compound  symmetry  case  functional  electron work function [eV]
nickel antimonide (Ni8Sb)  I4/mmm  (100) face, 11.3 Å film  vdW-DF-C09  4.37
Pd5Al6  C2/m  (010) surface, 12.6 Å film  r2SCAN  4.69